Simulation summary

Imm2 SrSi6N8(100) on Fm-3m PbS(100) by r2SCAN+rVV10 with HSE06 band edges => ΔE_v (film relative to the substrate) -2.01 eV